Simulation summary

| crystal | symmetry | system | theory | result |
|---|---|---|---|---|
| rhombohedral Ta2B | R3m | - | rev-vdW-DF2 | mean density of states in a window of roughly ±0.2 eV centred on EF 0.614 states/eV per atom |
| WRu2Ni | P4/mmm | - | AM05 | mean density of states in a window of roughly ±0.2 eV centred on EF 0.595 states/eV per atom; avg. Fermi velocity vF 4.575 10⁵ m/s |
| tetragonal Ga4AlN4As | I-4m2 | - | HSE06 | mean density of states in a window of roughly ±0.2 eV centred on EF 0.053 states/eV per atom |
| MoNbRuCu | P2/m | on the lattice of TaNbRuCu | r²SCAN | mean density of states in a window of roughly ±0.2 eV centred on EF 0.775 states/eV per atom; avg. Fermi velocity vF 4.231 10⁵ m/s; direction-averaged Drude plasma frequency 5.614 eV; direction-averaged ρλ 8.230 10⁻¹⁶ Ω m² |
| monoclinic CaZnIn | C2/m | - | r²SCAN | mean density of states in a window of roughly ±0.2 eV centred on EF 0.359 states/eV per atom; direction-averaged Drude plasma frequency 4.198 eV; direction-averaged ρλ 19.91 10⁻¹⁶ Ω m² |
| monoclinic La2Ag2O5 | C2/m | -1.5% biaxial strain parallel to (100) | optB88-vdW | mean density of states in a window of roughly ±0.2 eV centred on EF 0.285 states/eV per atom |
| Ca3AgMg2 | P4/mmm | - | HSE06 | mean density of states in a window of roughly ±0.2 eV centred on EF 0.699 states/eV per atom |
| tetragonal Pt3Cd | P4/mmm | - | PBEsol | mean density of states in a window of roughly ±0.2 eV centred on EF 1.136 states/eV per atom; avg. Fermi velocity vF 3.468 10⁵ m/s; shear modulus (VRH average) 63.08 GPa; VRH-averaged elastic modulus E 172.7 GPa; elastic stiffness coefficient c11 328.8 GPa; elastic stiffness coefficient c12 138.3 GPa |
| orthorhombic La2PtAl | Amm2 | - | AM05 | mean density of states in a window of roughly ±0.2 eV centred on EF 1.163 states/eV per atom; avg. Fermi velocity vF 2.400 10⁵ m/s |
| tetragonal Ta2Tl | I4/mmm | - | LDA | mean density of states in a window of roughly ±0.2 eV centred on EF 0.713 states/eV per atom; avg. Fermi velocity vF 3.930 10⁵ m/s |
| hexagonal VPdGa | P-62m | - | PBEsol | mean density of states in a window of roughly ±0.2 eV centred on EF 1.005 states/eV per atom; spin polarization around the Fermi energy 6.65 %; shear modulus (VRH average) 59.01 GPa; VRH-averaged elastic modulus E 159.6 GPa; elastic stiffness coefficient c11 275.6 GPa; elastic stiffness coefficient c12 172.0 GPa |
| trigonal Ga2Al2N3P | P3m1 | +1.6% biaxial strain parallel to (0001) | rev-vdW-DF2 | mean density of states in a window of roughly ±0.2 eV centred on EF 0.046 states/eV per atom; energy relative to the unstrained structure 6.149 meV atom⁻¹; direction-averaged in-plane stress σip (positive for tension) 4.591 GPa |